DFT results

AuGaSeTe [R3m]; PBE+D3(BJ); density ρ: 7.851 g/cc; avg. NN distance r$_{NN}$: 2.536 angstrom; cell length a: 3.762 angstrom
Ru$_3$Co$_6$Ni$_5$ [P3m1]; PBEsol; density ρ: 10.10 g/cc; avg. NN distance r$_{NN}$: 2.459 angstrom; cell length a: 2.544 angstrom; c: 27.88 angstrom; mean distance d$_{avg}$ of the 12 nearest atoms from the Ni site: 2.506 angstrom
Sr2MgWO6 [P4/mcc]; PBEsol; density ρ: 6.393 g/cc; avg. NN distance r$_{NN}$: 2.062 angstrom; cell length a: 5.578 angstrom; c: 8.004 angstrom
Sr$_2$AgAuP$_2$ [P$\bar{6}$m2]; PBE; density ρ: 6.310 g/cc; avg. NN distance r$_{NN}$: 2.799 angstrom; cell length a: 4.405 angstrom; c: 8.489 angstrom; mean distance d$_{avg}$ of the 3 nearest atoms from the P site: 2.543 angstrom
BaCaZr2O6 [Pm]; PBEsol; density ρ: 5.251 g/cc; avg. NN distance r$_{NN}$: 2.151 angstrom; cell length a: 4.206 angstrom; unit-cell parameter b: 5.856 angstrom; c: 5.852 angstrom; β angle of the conventional unit cell: 90.75 degrees
L12 Pt$_3$Zn; PBEsol; density ρ: 18.58 g/cc; avg. NN distance r$_{NN}$: 2.740 angstrom; cell length a: 3.874 angstrom; mean distance d$_{avg}$ of the 12 nearest atoms from the Pt site: 2.740 angstrom; vs measured: a = 3.89 Å (L1_2, stable below about 800 C)
ordered Ga$_{0.5}$Al$_{0.5}$As [Cm]; LDA; density ρ: 4.622 g/cc; avg. NN distance r$_{NN}$: 2.427 angstrom; cell length a: 20.57 angstrom; unit-cell parameter b: 3.962 angstrom; c: 6.522 angstrom; β angle of the conventional unit cell: 90.00 degrees
NaBr [F-43m]; PBEsol; density ρ: 2.464 g/cc; avg. NN distance r$_{NN}$: 2.824 angstrom; cell length a: 6.522 angstrom; closest interatomic contact involving sodium: 2.824 angstrom; vs measured: NaBr (Fm-3m): density = 3.2 g/cm³ (single crystal, 293 K)
lead nickel tungstate [Fm$\bar{3}$m], uniaxial strain ε = +2% along [001]; r2SCAN; density ρ: 9.896 g/cc; avg. NN distance r$_{NN}$: 2.110 angstrom; d$_{min}$(Pb–first shell): 2.793 angstrom; longest Pb bond length in the first coordination shell: 2.829 angstrom; average transverse strain: -0.641 %
K2TaNbO6 [Fm-3m], -0.8% biaxial strain in the (001) plane; PBE; density ρ: 5.785 g/cc; avg. NN distance r$_{NN}$: 2.163 angstrom; d$_{min}$(K–first shell): 2.822 angstrom; longest K bond length in the first coordination shell: 2.838 angstrom; lattice strain Δd/d$_0$ of the (001) planes: 0.306 %
zinc-blende iron mononitride, (001) biaxial strain, ε = -2.4%; PBEsol; density ρ: 6.395 g/cc; avg. NN distance r$_{NN}$: 1.807 angstrom; d$_{min}$(Fe–first shell): 1.807 angstrom; longest Fe bond length in the first coordination shell: 1.807 angstrom; lattice strain Δd/d$_0$ of the (001) planes: 3.740 %
PdPtSe$_2$ [P$\bar{3}$m1]; PBEsol; density ρ: 10.51 g/cc; avg. NN distance r$_{NN}$: 2.617 angstrom; cell length a: 3.876 angstrom; c: 5.579 angstrom; mean distance d$_{avg}$ of the 6 nearest atoms from the Se site: 2.637 angstrom
SbNbBi$_2$F$_2$ [P$\bar{6}$m2]; PBE+D3(BJ); density ρ: 9.059 g/cc; avg. NN distance r$_{NN}$: 2.774 angstrom; cell length a: 3.261 angstrom; c: 13.35 angstrom; mean distance d$_{avg}$ of the 3 nearest atoms from the F site: 2.517 angstrom
NbAg$_3$ [Pm$\bar{3}$m]; PBE; density ρ: 9.458 g/cc; avg. NN distance r$_{NN}$: 2.957 angstrom; cell length a: 4.182 angstrom; mean distance d$_{avg}$ of the 12 nearest atoms from the Nb site: 2.957 angstrom
MgLi2SiO4 [P-3m1]; PBE; density ρ: 2.433 g/cc; avg. NN distance r$_{NN}$: 1.815 angstrom; cell length a: 3.000 angstrom; c: 11.41 angstrom; average first-shell bond length around the Li site: 1.646 angstrom
InB2N2Sb [Cm]; rVV10; density ρ: 3.799 g/cc; avg. NN distance r$_{NN}$: 1.636 angstrom; cell length a: 7.202 angstrom; unit-cell parameter b: 7.598 angstrom; c: 5.054 angstrom; β angle of the conventional unit cell: 115.2 degrees